Simulation summary

Crystal & System & Method & Remark & Result \\
\hline
amorphous InGaZnO4 & O atom (neighbours Zn at 2.09 Å (which has 3 O), In at 2.10 Å (6 O), In at 2.25 Å (5 O), In at 2.33 Å (6 O); 2.57 Å from the defect) at an O vacancy (charge 0; the missing O was bonded to 1 In, 1 Ga and 2 Zn; nearest metals Zn at 1.5 Å, Ga at 2.0 Å, Zn at 2.3 Å, In at 2.9 Å and Ga at 3.3 Å) & LAK ΔSCF on r2SCAN geometries & not checked against measurements; a learned potential made the glass & O 1s core-level binding energy shift relative to the O average in the defect-free film -0.06 eV \\
inward diffusion of N at the Al/Sc-terminated Al3Sc(111) surface & 1.1 N atoms/nm², from its most stable site up to 2.15 Å deep to that 2.15 to 4.3 Å deep & RPBE + harmonic transition-state theory on rescaled rev-vdW-DF2 geometries and vibrations & not checked against measurements & log₁₀ rate constant (s⁻¹) at 200 °C -0.4; log₁₀ rate constant (s⁻¹) at 300 °C 1.9; log₁₀ rate constant (s⁻¹) at 400 °C 3.6 \\